| compound | symmetry | functional | remark | energy of mixing from Na3Cu3P2S8 and Na3Cu3P2Se8 in the P1 structure [meV/atom] |
|---|---|---|---|---|
| Na3Cu3P2Se7S | P1 | HSEsol | doubtful: it includes the strain energy of another functional's geometry | -0.239 |